Calculated properties

r2SCAN+rVV10 predicts that a pseudomorphic Ag film on the bare cubic TaN(100) surface (2 atomic layers) (remark: includes a change of the substrate itself; a soft, vacancy-free slab, unlike the real crystal) has a mean Bader charge per first-layer atom of -0.16 e.